DFT results

CoRuSi₄ in R-3m was studied in LAK (remark: doubtful: it includes the strain energy of another functional's geometry), where its E_f equals -0.17 eV per atom.

Within DFT (PBEsol), Hf2Zr3O10 in R-3m (+2% biaxial strain in the (0001) plane) is found to have a unit-cell parameter a of 3.641 angstrom, a lattice parameter c of 42.70 angstrom, a ρ of 8.033 g/cm³, an average nearest-neighbor distance ⟨dNN⟩ of 2.155 angstrom, a shortest O nearest-neighbour distance of 2.136 angstrom and a largest O–ligand distance in the first coordination shell of 2.217 angstrom.

Within DFT (PBEsol), WTi in Pm-3m ((001) biaxial strain, ε = -1%) is found to have a ρ of 12.49 g/cm³, an average nearest-neighbor distance ⟨dNN⟩ of 2.715 angstrom, a shortest W nearest-neighbour distance of 2.715 angstrom, a largest W–ligand distance in the first coordination shell of 2.715 angstrom and a strain component in the direction normal to (001) of 1.465 %.

ordered Ge₀.₈₇₅Si₀.₁₂₅ in Cm was studied in DFT (PBEsol) (remark: doubtful), where its density of states within about 0.2 eV of the Fermi energy equals 0.029 states/eV per atom.